Calculated properties

Task: estimate the r2SCAN ΔSCF on r2SCAN+rVV10 geometries result for a surface Ti atom (bonded to 3 O, and to 2 O of the adsorbate; 0.9 Å above the adsorbate-free surface's top heavy atom) beside reacted H2O2 (split into 2 × OH (on Ti)) on O-terminated TiN(111) (1 ML of O on the sites of the next N layer, with H on one third of the O atoms) (θ = 1.08 nm⁻²) (remark: its lab check passed, but had no case like this; an idealized termination; other products may be lower).
Answer: Ti 2p3/2 binding energy shift relative to the substrate peak 1.51 eV, Ti 2p3/2 XPS shift due to initial-state effects, measured from the substrate's own peak 1.49 eV and final-state term of ΔEB(Ti 2p3/2) relative to the substrate peak 0.02 eV

Q: What does r2SCAN-D4//ωB97X-D3(BJ) give for the gas-phase dissociative electron attachment e⁻ + AgCl(PMe3) → Ag(PMe3) + Cl⁻ (remark: not checked against measurements)?
A: The thermochemical reaction threshold ΔE(0 K) is 1.01 eV.

Q: What does transition-state theory on HSE06-D3(BJ)//r2SCAN+rVV10 give for the reaction O-H* + Hf(NMe2)4 → O-Hf(NMe2)3* + HNMe2 (Hf(NMe2)4 = tetrakis(dimethylamido)hafnium) at a full inhibitor layer of trimethoxy(phenyl)silane (bound by SiPh(OMe)3 + H* → SiC8H11O2* + CH4O; 2.1 per nm²), less one molecule per cell, on amorphous SiO2 surface with an OH density of 4.1 nm⁻² (at a gas pressure of 10 Pa, in a 1.45 nm² simulation cell) (remark: not checked against measurements; one patch of a glass that a learned potential made; the reference layer relaxed to a lower form; the slab has a lower form; with estimated vibrations)?
A: The EA (Arrhenius) for volatile product desorption at 250 °C is 0.47 eV and the log10(k_des/s⁻¹) of the gaseous product at 250 °C is 11.4.

Q: What does r2SCAN+rVV10//rev-vdW-DF2 give for SiClCH3* decomposition to CH3* + SiCl* on an Si-terminated IrSi(011) slab with axes labelled so that b < a < c (remark: not checked against measurements)?
A: The ΔE_rxn (species adsorbed separately) is 0.14 eV.

Task: estimate the r2SCAN on HSE06 geometries result for a V_O-Ti_Hf pair in m-HfO2 (charge 0, spin 1, on the O site with 3 Hf at a mean 2.08 Å, about C1 symmetry, nucleus: O with 3 Hf at 2.05 to 2.10 Å, 3.65 Å from the atom with the most spin) (remark: in a test radical the isotropic part was over 25% off the all-electron value).
Answer: ¹⁷O Fermi contact term -4.45 MHz and anisotropic ¹⁷O hyperfine coupling constant b (A∥ = a + 2b) -1.39 MHz

Q: What does r2SCAN give for the (112) face of MoSi2 [#139] (C11b structure, 15.7 Å slab, Si-terminated on both sides, cleaved at the 0.67 Å interlayer spacing, relaxed in a 1×1 cell, Si atom 1.43 Å below the topmost atom)?
A: The out-of-plane displacement Δz from the bulk site (positive outward) is -0.09 Å, the magnitude of the lateral shift from the unrelaxed bulk position is 0.00 Å, the QTAIM atomic charge is -0.24 e and the nearest-neighbor Si-Si distance is 2.347 Å.

Task: estimate the HSE06 on r2SCAN geometries result for an O atom (bonded to 1 In and 3 Zn; 2.98 Å from the defect) at interstitial H (charge -1; as a hydroxyl; nearest metals In at 2.4 Å, Zn at 2.5 Å, Zn at 2.6 Å, Zn at 2.8 Å and Zn at 2.9 Å) in amorphous indium zinc oxide with an atomic In:Zn ratio of 1:3 (remark: such values missed their lab check; a learned potential made the glass; it may ionize in a larger cell; metals trap two of the electrons, and in HSE06 such forms are almost never as stable as charge +1; includes a lasting rearrangement of the glass).
Answer: ¹⁷O quadrupolar coupling constant C_Q 3.33 MHz

Task: estimate the r2SCAN result for the asymmetric 48.9° grain boundary (1 -4 0)/(-10 -2 7) (Σ51) in fcc Cu.
Answer: interface excess volume per area 0.29 Å and nearest-neighbor Cu-Cu distance (shortest) 2.30 Å

Task: estimate the r2SCAN result for an In atom (neighbours O at 2.09, 2.16, 2.18, 2.22, 2.24 and 2.35 Å; nearest metal Zn at 3.05 Å; 4.38 Å from the defect) at an O vacancy (charge +1; the missing O was bonded to 3 In; nearest metals In at 2.0 Å, In at 2.3 Å, In at 2.4 Å, Ga at 3.3 Å and Ga at 3.7 Å) in amorphous InGaZnO4 of low density (4.75 g/cm³) (remark: not checked against measurements; a learned potential made the glass; this method's Ga and In couplings were 30 to 70% too small in two measured radicals; the isotropic part lacks core polarization; this form is never the stable one in HSE06).
Answer: isotropic hyperfine constant A_iso of ¹¹⁵In 37.0 MHz, ¹¹⁵In HFCC (smallest-magnitude principal component) 36.2 MHz, ¹¹⁵In hyperfine coupling tensor principal component (intermediate in magnitude) 36.9 MHz and largest-magnitude eigenvalue of the In-115 hyperfine matrix 37.8 MHz

When Al2Ca (Fd-3m) is measured, a = 8.04 Å (C15 (Cu2Mg type), diffraction).
Task: estimate the r2SCAN result for C15 Al2Ca.
Answer: a-axis length 7.9829 Å

Task: estimate the r2SCAN+rVV10 result for a free-standing wurtzite (P6_3mc) GaN(0001) slab with 6 cation layers ((2×2) surface cell of 35 Å², Cl⁻ added to the positive face and H⁺ to the negative face, 3 of each) (remark: not checked against measurements).
Answer: mean bond distance from N to its 3 nearest-neighbor cations at the surface the polarization points away from 1.88 Å, mean net atomic charge from Bader analysis for nitrogen bonded to 3 cations on the face at the negative end of the polarisation -1.60 e, average bond length of NH coordinated to 3 cations on the negatively polarized surface 1.96 Å and ⟨q_Bader⟩ for NH coordinated by 3 cations on the negative polar face -1.10 e

Q: What does harmonic transition-state theory on r2SCAN+rVV10//rev-vdW-DF2 give for the reaction CCH2CHCCCH2CHC* + O* → CCHCH2CCCHCHC* + OH* on the Ir(111) surface (remark: the same calculation in rev-vdW-DF2 missed its lab check on barriers)?
A: The log₁₀(k1/s⁻¹), forward step, per site with θ = 1 for each adsorbed reactant, T = 200 °C is 0.5, the log₁₀(k1/s⁻¹), forward step, per site with θ = 1 for each adsorbed reactant, T = 300 °C is 2.8, the log₁₀(k1/s⁻¹), forward step, per site with θ = 1 for each adsorbed reactant, T = 400 °C is 4.3 and the log10 of the backward rate constant in site⁻¹ s⁻¹ at 300 °C and unit coverages is 2.8.

Q: What does RPBE at r2SCAN's lattice give for a H_i-H_i pair in monoclinic O2Zr (charge 0, C1 symmetry, local vibrational mode: the 3rd highest of 4, a rattling of H2 mixed with its rotation, which is far from harmonic)?
A: The ω_harm is 1040 1/cm.

Q: What does r2SCAN give for an O atom (neighbours Ga at 1.87 Å (which has 4 O), In at 2.06 Å (5 O), In at 2.18 Å (4 O); 2.77 Å from the defect) at an O vacancy (charge +1; the missing O was bonded to 3 In and 1 Zn; nearest metals In at 2.0 Å, Zn at 2.0 Å, In at 2.4 Å, In at 2.8 Å and Zn at 3.7 Å) in a-In–Ga–Zn–O with cation ratio In:Ga:Zn = 1:1:2 (remark: not checked against measurements; a learned potential made the glass; this form is never the stable one in HSE06)?
A: The ¹⁷O isotropic hfcc is -105 MHz, the smallest-magnitude principal value of the ¹⁷O hyperfine tensor is -93.0 MHz, the intermediate-magnitude ¹⁷O A-tensor principal component is -93.0 MHz and the ¹⁷O hyperfine coupling Azz (largest-magnitude principal value) is -129 MHz.

Task: estimate the r2SCAN+rVV10 result for SiH4 adsorbed on fluorinated anatase TiO2(101), with 5.2 terminal F and 5.2 bridging F per nm² (non-dissociative adsorption, θ = 0.86 nm⁻²) (remark: not checked against measurements).
Answer: adsorption energy, negative when adsorption is favourable -0.19 eV

Q: What does LAK give for LaPdP [P63/mmc] (r2SCAN structure)?
A: The (ρ₀λ)_a, constant mean free path is 63.8 ×10⁻¹⁶ Ω m², the ρ₀λ product along c (constant mean free path approximation) is 189 ×10⁻¹⁶ Ω m² and the ρλ (constant λ, from direction-averaged σ) is 81.9 ×10⁻¹⁶ Ω m².

Q: What does ωB97M-V give for the gas-phase reaction Ca(OiPr)2 → CaH(OiPr) + Me2CO?
A: The size of the imaginary frequency along the reaction coordinate at the transition state is 157 1/cm, the interatomic distance between carbon and hydrogen in the transition state, for the bond that breaks is 2.410 Å, the interatomic distance between calcium and oxygen in the transition state, for the bond that breaks is 2.296 Å and the forming Ca-H bond length in the transition state is 2.107 Å.

Q: What does ωB97M-V//ωB97X-D3(BJ) give for gaseous PtBr (name: platinum monobromide)?
A: The cation relaxation energy (E_relaxed − E_neutral geometry) is -0.04 eV and the energy change of the anion on relaxation from the neutral geometry is 0.00 eV.

Q: What does a collision-limit estimate on CCSD(T)//PBE0-D3(BJ) give for the gas-phase reaction Sr(allyl)2 → Sr(allyl) + allyl (remark: not checked against measurements; the program warned about an electronic state)?
A: The upper bound on log10(k∞/s⁻¹) at 200 °C is -7.2, the upper bound on log10(k∞/s⁻¹) at 300 °C is -2.6 and the upper bound on log10(k∞/s⁻¹) at 400 °C is 0.6.

Q: What does HSE06 (partly with r2SCAN force constants) + T-matrix and Boltzmann transport give for Br on Si's site in diamond cubic Si [Fd-3m] (charge +1, no free-carrier scattering, 1e20 defects/cm³) (remark: the same calculation in r2SCAN missed its lab check on dopants that give free carriers; rough, as its electronic state depends on the k-points)?
A: The κ_lat at 300 K with the defects modeled as pure mass disorder is 103 W/m-K and the phonon thermal conductivity at 300 K with defect-induced force-constant changes but no mass difference is 75.7 W/m-K.

Q: What does r2SCAN+rVV10 give for the etch step *OH + *OH → *O + H2O(g) (H2O forming from OH and a neighbouring OH; once the site has reacted with 2 HF) on clean MgO(100) surface (1.41 nm² slab model) (remark: the initial surface may have a lower form; the saddle covers only a later part of the step)?
A: The zero-point correction to the activation barrier is -0.03 eV.

Q: What does ωB97M-V/SMD//B3LYP-D4 with no outer waters give for [In(C6H5O2)(H2O)5]²⁺ in aqueous solution (octahedral, singlet, ligand bound by 1 phenolic O, protonated at phenolic O; ligand, in any protonation state: catecholate)?
A: The In partial atomic charge (IAO) is 1.69 e, the intrinsic atomic orbital charge on the catecholate ligand is -0.56 e, the mean q_IAO per H₂O ligand is 0.18 e and the IAO charge on the most positive H is 0.447 e.

Task: estimate the r2SCAN+rVV10 result for single Ru atom on Se-deficient freestanding monolayer 1T-PtSe2, with a closest pair of Se atoms removed from the top and bottom surfaces (adatom at its binding site) (remark: this method missed its lab check).
Answer: distance from the sheet's mid-plane 1.30 Å

Task: estimate the PBEsol on r2SCAN+rVV10 geometries result for a wurtzite-type Al0.67Sc0.33N(0001) capacitor with Ti-terminated TiN(111) electrodes at zero bias (8 cation planes thick, ordered alloy with zigzag chains of the rarer cation, at -2% biaxial strain, rock-salt TiN strained to fit the film, abrupt single-domain model) (remark: the same calculation in HSE06 missed its lab check; the electrode is strained by up to 7.5%).
Answer: conduction-band offset from the electrode Fermi level (P away from the interface) 0.72 eV, electron injection barrier at the electrode to which the polarization points 1.81 eV, hole barrier height for polarization directed away from the interface 2.42 eV and p-type SBH (polarization into the interface) 1.34 eV

Q: What does transition-state theory on r2SCAN on r2SCAN+rVV10 geometries give for one Kr atom in non-crystalline SiBCN with 8 atom % H (represented by Si28B24N54C8H10) (remark: not checked against measurements; the glass is a bond-switching model; may hold only below about 10^5 Pa; uncertain by an order of magnitude or more; a real film may be far more permeable)?
A: The 5-cell median of log₁₀ permeability at 25 °C in the dilute limit, with permeability in mol·m/(m²·s·Pa) is -57.2.

Q: What does rev-vdW-DF2 give for the reaction SiF* + H* → HF* + Si* on Si-terminated NiSi2(111) (remark: this method missed its lab check)?
A: The barrier height from the separately adsorbed reactants is 1.75 eV.

Task: estimate the rev-vdW-DF2 result for SiCl2_ads on tungsten (110) (remark: some starts fell apart, so it may be short-lived).
Answer: shortest adsorbate-to-substrate Cl–W bond distance 2.60 Å, shortest adsorbate-to-substrate Si–W bond distance 2.43 Å and max. Cl-Si bond length (adsorbate) 2.26 Å

Task: estimate the transition-state theory on ωB97M-V//r2SCAN+rVV10 result for the reaction Si3H8(g) + H* → SiH3* + Si2H6(g) (exchange with a surface group; the molecule's Si atom gives one of its own H atoms to the leaving group, and takes the surface's) at a surface Si atom on Si0.5Ge0.5(001)-2×1 with H surface coverage, in-plane lattice constant fixed to that of Si (ε = −2.0%) (lateral cell area of 2.36 nm²) (remark: not checked against measurements; a higher saddle may lie on the way; one random arrangement of the alloy).
Answer: log10 r (r in s⁻¹ per free site), from the gas phase at 1 Torr and 400 °C -9.8, log10 r (r in s⁻¹ per free site), from the gas phase at 1 Torr and 600 °C -7.2, log10 r (r in s⁻¹ per free site), from the gas phase at 1 Torr and 800 °C -5.5, log10 r (r in s⁻¹ per free site), from the gas phase at 1 Torr and 1000 °C -4.3, lg(k/s⁻¹), adsorbed state → TS, at 400 °C -2.1 and lg(k/s⁻¹), adsorbed state → TS, at 600 °C 1.3

Task: estimate the r2SCAN-D4//PBE0-D3(BJ) result for the gas-phase reaction Fe(vtms)(CO)4 → Fe(CO)4 + SiMe3(vinyl) (vtms: vinyltrimethylsilane) (remark: this method missed its lab check; a ground state's spin is unsure).
Answer: DH_298 (bond dissociation enthalpy) 135.7 kJ mol⁻¹

Q: What does RPBE//r2SCAN+rVV10 give for the reaction Ga* + 3 F* + 3 Hhfac(g) → Ga vacancy + Ga(hfac)3(g) + 3 HF(g) at a top Ga atom (originally bonded to 3 F and 2 O) on fluorinated (010)-oriented beta-phase Ga2O3, fluorine areal density 11.6×10¹⁴ cm⁻² (A = 1.37 nm² per surface cell) (remark: r2SCAN+rVV10 missed its lab check on which materials etch; the surface is metastable, as it has a lower form)?
A: The ΔE_rxn per atom removed (overall reaction) is 1.84 eV.

Q: What does scalar-relativistic ωB97M-V give for the Ne–Se pair (neutral atoms, isolated) (lowest potential curve found, separated-atom asymptote set to zero) (remark: not checked against measurements)?
A: The interatomic potential at 0.15 Å is 11266.6 eV, the interatomic potential at 0.2 Å is 6531.0 eV, the interatomic potential at 0.25 Å is 4168.8 eV, the interatomic potential at 0.3 Å is 2739.0 eV, the interatomic potential at 0.35 Å is 1859.6 eV and the interatomic potential at 0.4 Å is 1302.2 eV.

Q: What does r2SCAN+rVV10 on r2SCAN geometries give for an extra Tl atom in amorphous Si3N4 (charge +1, Fermi level at mid-gap, mean over cells' lowest sites) (remark: not checked against measurements; a learned potential made the glass; the guest binds to a flaw of the glass in some cells; the glass settled further in some cells)?
A: The formation energy in the Tl-rich limit (bulk Tl reference) is 1.28 eV and the solution energy referenced to the isolated Tl atom is -1.07 eV.